DFT results

Q: What does r²SCAN+rVV10 give for MgSnF4 (space group #5)?
A: The theoretical density is 4.44 g/cm^3, the energy above the lowest-energy combination of other phases is 42 meV/atom and the cohesive energy is 4.57 eV per atom.

Task: estimate the DFT (r2SCAN) result for caesium graphite (space group #65).
Answer: theoretical density 2.99 g/cm^3, energy above the lowest-energy combination of other phases 11 meV/atom, cohesive energy 6.91 eV per atom and DOS(EF) 0.25 per eV per atom